Computed values

DFT-PBEsol run on ordered Cd0.5Zn0.5Se [Pmn21], (100) surface plane, 4.1 Å film finished: γ_surf = 0.3 J m-2